DFT results

manganous oxide (MnO) [P4₂/mmc, No. 131] was studied in LDA (remark: not the ground state), where its lowest ω_opt(Γ) (< 0 if imaginary) equals 196.6 1/cm.

epsilon-iron monosilicide (under uniaxial strain of +1.6% in the [111] direction) was studied in GGA-PBEsol, where its lowest ω_opt(Γ) (< 0 if imaginary) equals 209.8 1/cm.